Crystal  Symmetry  Case  Theory  Volume per atom [Å^3/atom]
Ti3Cr2  #166  -  HISS  14.4
In2IClBr4  P1  -  HSE06+D3  33.7
Ba2BiNbO6  #148  -  r²SCAN+D3(BJ)-ATM  15.7
IrRhZnGa  #216  (110) biaxial strain, ε = +3%  r²SCAN+SOC  13.9